Calculated properties

HSE06 hybrid DFT predicts that a neutral Ga antisite on the Ni site in UNiGa5 (space group P4/mmm) (28 atoms/cell) (remark: not the ground state) has an electronic density of states near the Fermi level (within about 0.4 eV) of 0.318 states/eV per atom, a near-EF spin polarization of 2.49 % and a maximum atom-resolved spin moment of 2.230 Bohr magnetons.

DFT (PBEsol) predicts that a neutral Cu-on-Mo antisite in Ti3Mo2Cu (space group P4/mmm) (24-atom cell) has an electronic density of states near the Fermi level (within about 0.4 eV) of 1.052 states/eV per atom.

r2SCAN+SOC predicts that Mg2Ir5AlB2 (space group P4/mbm) has an electronic density of states near the Fermi level (within about 0.4 eV) of 0.286 states/eV per atom.

HSE06+D3(BJ) gives a substitutional S impurity at the Se site (site 6 of 7) in Hf3Zr2Se7Te3 (space group P3m1) (substitution level 1/21) an electronic density of states near the Fermi level (within about 0.4 eV) of 0.141 states/eV per atom.

DFT (PBEsol) gives a neutral Ti antisite on the In site in Ti3InO (space group Cmcm) (30 atoms/cell) an electronic density of states near the Fermi level (within about 0.4 eV) of 0.738 states/eV per atom.

vdW-DF-cx gives a substitutional Ge impurity at the Al site (site 2 of 7) in Ni4Cu3Al7 (space group Amm2) (x_Ge = 14.3%) an electronic density of states near the Fermi level (within about 0.4 eV) of 0.297 states/eV per atom.

HSE06 hybrid DFT predicts that EuCa2SnPb3 (space group C2/c) has an electronic density of states near the Fermi level (within about 0.4 eV) of 0.387 states/eV per atom, a near-EF spin polarization of 4.99 % and a maximum atom-resolved spin moment of 7.033 Bohr magnetons.

BEEF-vdW gives a substitutional As impurity at the Ru site in CsCl-type ruthenium aluminide (x_As = 6.25%) an electronic density of states near the Fermi level (within about 0.4 eV) of 0.649 states/eV per atom.

DFT-LDA predicts that a substitutional Rb impurity at the K site in K2NaZnF6 (space group I4/m) (substitution level 1/6) has an electronic density of states near the Fermi level (within about 0.4 eV) of 0.737 states/eV per atom.

DFT (PBEsol) predicts that a neutral Ni antisite on the Cu site (next to 4 Al, 6 Cu and 2 Ni) in NiCu5Al2 (space group P4/mmm) (32 atoms/cell) has an electronic density of states near the Fermi level (within about 0.4 eV) of 0.398 states/eV per atom.

DFT (PBEsol) gives CaRh2Al2 (space group P4/nmm) an electronic density of states near the Fermi level (within about 0.4 eV) of 0.382 states/eV per atom.

rMS-RPBEl gives CaPtAs (space group P-6m2) an electronic density of states near the Fermi level (within about 0.4 eV) of 0.430 states/eV per atom.

r2SCAN meta-GGA gives a neutral interstitial C atom in RuNi4 (space group I4/m) (30 atoms/cell) (remark: doubtful: the average over energy may be far from the value at the Fermi level itself, and can even change the other way) an electronic density of states near the Fermi level (within about 0.4 eV) of 1.390 states/eV per atom.

optPBE-vdW gives a neutral Pd antisite on the Cu site in Hf4PdCu (space group Cmmm) (36 atoms/cell) an electronic density of states near the Fermi level (within about 0.4 eV) of 0.635 states/eV per atom.

r2SCAN+D3(BJ) gives a neutral vacant Cd site in Cd2OTe (space group I-42d) (32 atoms/cell) an electronic density of states near the Fermi level (within about 0.4 eV) of 0.098 states/eV per atom.

r2SCAN+SOC predicts that a substitutional Y impurity at the Sr site (15-fold site) in Sr3Cu4Al2 (space group C2/m) (substitution level 1/9) has an electronic density of states near the Fermi level (within about 0.4 eV) of 0.474 states/eV per atom.